First-principles data

- dissociative ionization of gaseous SnCl3Br into SnCl3 + Br⁺ + 2 e⁻ by electron impact: r2SCAN-D4//ωB97X-D3(BJ) (remark: not checked against measurements) thermochemical threshold energy at 0 K 14.78 eV
- zinc-blende Si0.5Ge0.5 (space group F-43m), (P_Si + Vac_Si) complex, an ordered alloy, charge 0, spin 1/2, about C1 symmetry, nucleus: Si with 4 Ge at 2.40 to 2.41 Å, 2.41 Å from the atom with the most spin: DFT-HSE06 (remark: the ground state is unsure; the isotropic part lacks core polarization) principal ²⁹Si hyperfine value (smallest in size) -11.0 MHz, principal ²⁹Si hyperfine value (middle in size) -13.1 MHz, principal ²⁹Si hyperfine value (largest in size) -26.5 MHz
- antipolar orthorhombic (Pbca) ZrO2 with Sr on 3.12% of the cation sites and compensating vacancies on 1.56% of the O sites, clamped to the polar phase's (111) plane at +2% biaxial strain, in its own lowest orientation, one quasi-random Zr31SrO63 cell: DFT (LDA) (remark: not checked against measurements) computed band gap (counting any defect levels) 3.63 eV
- gas-phase abstraction Ru(C2H5)Cp(CO)2 + CH3 → Ru(CH3CH)Cp(CO)2 + CH4: ωB97X-D3(BJ) C-H distance (reacting bond in the first reactant) 1.10 Å, C-H Mayer bond order (reacting bond in the first reactant) 0.95, Hirshfeld charge on the Ru in the first reactant 0.33 e, Hirshfeld charge on the C at the reaction site in the first reactant -0.20 e
- amorphous TiO2 with 4.1 OH per nm², reaction Hacac → acac* + H* (by O-H scission; Hacac = acetylacetone (enol)), 1.46 nm² cell: ωB97M-V//r2SCAN+rVV10 (remark: not checked against measurements; one patch of a glass that a learned potential made) reaction energy (from the separated reactants to the adsorbed products) -1.33 eV
- amorphous In-Ga oxide (In:Ga = 1:1), In atom (bonded to 5 O; 3.76 Å from the defect) at an O vacancy (charge 0; the missing O was bonded to 1 In and 2 Ga; nearest metals Ga at 1.4 Å, Ga at 1.6 Å, In at 2.6 Å, In at 3.8 Å and In at 3.9 Å): DFT-r2SCAN (remark: such values missed their lab check, which had only other elements; a learned potential made the glass; the sign means little, as η is near 1) quadrupole coupling C_Q of ¹¹⁵In 168 MHz, field-gradient asymmetry η 0.94
- Ge(100)-(2×1):Br with one Br per dimer atom, etch step (*Ge)2GeBr2 + HBr(g) → (*Ge)GeBr3 + *GeH (HBr breaking the Ge-Ge back bond; once the site has reacted with 1 Br2), lateral cell size: 1.28 nm²: transition-state theory on HSE06-D3(BJ)//r2SCAN+rVV10 (remark: r2SCAN+rVV10 missed its lab check on barriers; includes the strain of a crowded layer; one ligand starts as a bridge to another atom; other bonds change too) log10 of the rate of crossing the barrier in s⁻¹ (from the gas at 1 Torr, per free site, 25 °C) -29.6, log10 of the rate of crossing the barrier in s⁻¹ (from the gas at 1 Torr, per free site, 250 °C) -15.9, log10 of the rate of crossing the barrier in s⁻¹ (from the gas at 1 Torr, per free site, 600 °C) -8.4, log10 of the rate constant of crossing the barrier in s⁻¹ (from the adsorbed state, 25 °C) -24.1, log10 of the rate constant of crossing the barrier in s⁻¹ (from the adsorbed state, 250 °C) -9.0
- low-density non-crystalline InGaZnO4 (mass density 5.53 g/cm³), O atom (bonded to 2 In, 1 Ga and 1 Zn at 1.92 to 2.29 Å), pristine structure from quench run 2: HSE06 on r2SCAN geometries (remark: such values missed their lab check; a learned potential made the glass) quadrupole coupling C_Q of ¹⁷O -2.10 MHz